First-principles data

compound & system & theory & energy relative to the unstrained cell [meV/atom] & uniaxial stress, positive in tension [N/m] \\
\hline
WMoS4 & sheet, -1% uniaxial strain in its plane, at right angles to a shortest lattice vector & MACE-MPA-0 (machine-learned potential) & 1.390 & -1.499 \\